Calculations on the (010) surface of RbHgF2Br (P21/m) (9.7 Å film) with GGA-PBEsol yield a surface energy of 0.13 J/m2.
With r2SCAN+SOC, we obtain for the (10-10) MgSb2Zr surface (P-3m1) (thickness t = 14.1 Å) (remark: doubtful: it includes the strain energy of another functional's geometry) a surface energy of 0.80 J/m2.